Computed values

| compound | symmetry | theory | volume [Å³ per atom] |
|---|---|---|---|
| GeCrO₃ | #2 | PBE+U | 10.9 |